DFT results

compound & symmetry & system & theory & remark & result \\
\hline
AgNaS & #216 & - & HSE06 hybrid DFT & - & calculated minimum direct band gap 1.391 eV \\
GaMoTi2 & #123 & - & WC & - & V/N 15.5 Å³ per atom \\
Br3ClCu2 & #6 & - & PBEsol+D3(BJ) & doubtful: it includes the strain energy of another functional's geometry & formation energy -0.47 eV/atom \\
AlAsInSb & #25 & +2.4% [010] uniaxial strain, lateral dimensions fixed & MACE-MPA-0 (machine-learned potential) & - & energy relative to the unstrained structure 4.501 meV per atom; uniaxial stress σ (positive in tension) 2.031 GPa \\
MgCuInSn & P3m1 & - & PET-MAD-S 1.6 (machine-learned potential) & - & C44 24.73 GPa; Voigt-Reuss-Hill Poisson ratio ν_VRH 0.270; isotropic aggregate V_P 3.991 km/s; polycrystalline transverse sound velocity 2.242 km/s; Debye temperature derived from elastic moduli 265.5 K \\
AgCa2F8La & #139 & - & RS-DDH & - & calculated band gap E_g 7.86 eV \\
HgMgTe4Zn2 & #82 & - & mTASK & - & conduction-band effective mass 0.17 m₀ \\
BiIn2Ni4SbTi4 & #82 & - & HSE06 hybrid DFT & - & formation energy -0.47 eV/atom \\